Calculated properties

BaB2ZrO6 (space group R-3, No. 148) ((0001) biaxial strain, ε = -2%) was studied in GGA-PBEsol, where its strain normal to the (0001) plane equals 3.526 %. GaBP2 (space group R3m, No. 160) ((0001) biaxial strain, ε = +1.6%) was studied in GGA-PBE, where its strain normal to the (0001) plane equals -0.515 %. Within GGA-PBEsol, Ga7P4As3 (space group R3, No. 146) ((0001) biaxial strain, ε = +0.5%) is found to have a strain normal to the (0001) plane of -0.231 %. ScInAl2O6 (space group R3) (-1% biaxial strain in the (0001) plane) was studied in GGA-PBEsol, where its strain normal to the (0001) plane equals 0.784 %. TaWS4 (space group P-3m1, No. 164) ((0001) biaxial strain, ε = -1.2%) was studied in PBE+D3(BJ), where its strain normal to the (0001) plane equals 0.313 %. Within GGA-PBEsol, InAlN2 (space group P3m1, No. 156) ((0001) biaxial strain, ε = +1.5%) is found to have a strain normal to the (0001) plane of -1.007 %. SnGeSTe (space group R3m) (-3.6% biaxial strain in the (0001) plane) was studied in GGA-PBEsol, where its strain normal to the (0001) plane equals 4.300 %. Ga2BAs3 (space group P3m1) (+2% biaxial strain in the (0001) plane) was studied in GGA-PBE, where its strain normal to the (0001) plane equals -0.796 %. Within GGA-PBE, Li2NbOsO6 (space group R3, No. 146) ((0001) biaxial strain, ε = -0.8%) is found to have a strain normal to the (0001) plane of 0.649 %. Within PBE+D3(BJ), Al4TeSe2S (space group P3m1, No. 156) ((0001) biaxial strain, ε = +0.75%) is found to have a strain normal to the (0001) plane of -0.432 %. Mo2Si5C7 (space group R3m) (+2% biaxial strain in the (0001) plane) was studied in GGA-PBEsol, where its strain normal to the (0001) plane equals -1.021 %. Within GGA-PBE, Mn6IrPt (space group P-6m2, No. 187) ((0001) biaxial strain, ε = +1%) is found to have a strain normal to the (0001) plane of -0.561 %. Within GGA-PBEsol, CaMg2Bi2 (space group P-3m1, No. 164) ((0001) biaxial strain, ε = -0.5%) is found to have a strain normal to the (0001) plane of 0.332 %. Mg7Li (space group P-6m2) (-0.5% biaxial strain in the (0001) plane) was studied in GGA-PBEsol, where its strain normal to the (0001) plane equals 0.229 %. Fe3Mn6GeSi2 (space group P-3m1, No. 164) ((0001) biaxial strain, ε = -2.25%) was studied in GGA-PBEsol, where its strain normal to the (0001) plane equals 1.385 %. HfSn3S8 (space group R-3m, No. 166) ((0001) biaxial strain, ε = +0.5%) was studied in GGA-PBEsol, where its strain normal to the (0001) plane equals -0.228 %.